{"formula": "Ni2Co7", "sg": "Immm", "case": "+1% biaxial strain in the (100) plane", "xc": "MEAM (force field)", "volume [Å³ per atom]": 11.2}
{"formula": "HfAuAg", "sg": "I4mm", "xc": "r²SCAN", "density of states within about 0.2 eV of the Fermi level [states/eV per atom]": 0.506, "mean Fermi velocity [10⁵ m/s]": 2.523}
{"formula": "Hg3Zn3Se4Te2", "sg": "P3m1", "xc": "HSE", "computed smallest direct gap [eV]": 0.560}
{"formula": "ordered Sn2.5Si0.5C2", "sg": "R3m", "xc": "LDA", "remark": "doubtful: the k-mesh, or the interpolation on it, may be too coarse", "density of states within about 0.2 eV of the Fermi level [states/eV per atom]": 0.353}
{"formula": "SrCoIn", "sg": "Pnma", "xc": "GGA-PBEsol", "volume [Å³ per atom]": 22.1}
{"formula": "Ag2ZnSiSSe3", "sg": "Cm", "case": "+2.4% equibiaxial strain in (001)", "xc": "GGA-PBEsol", "energy relative to the unstrained cell [meV/atom]": 7.111, "mean in-plane stress, positive in tension [GPa]": 2.133}
{"formula": "CH2ClI", "sg": "Pna21", "xc": "r2SCAN+D3(BJ)", "electron effective mass [electron masses]": 1.37}
{"formula": "zinc-blende mercuric telluride", "case": "-1% equibiaxial strain in (110)", "xc": "r²SCAN", "energy relative to the unstrained cell [meV/atom]": 1.397, "mean in-plane stress, positive in tension [GPa]": -0.641}
{"formula": "HfMo2Se2Te4", "sg": "P3m1", "xc": "HISS", "remark": "doubtful: so small a gap may close between the k-points", "computed band gap [eV]": 0.08}
{"formula": "CuPN2", "sg": "I-42d", "xc": "LDA", "remark": "doubtful: it includes the strain energy of another functional's geometry", "formation energy [eV per atom]": -0.44}
{"formula": "Co3Cu5", "sg": "Pmm2", "xc": "HSE", "computed band gap [eV]": 0.00}
{"formula": "AgF2H", "sg": "R-3m", "xc": "GGA-PBEsol", "bulk modulus [GPa]": 46}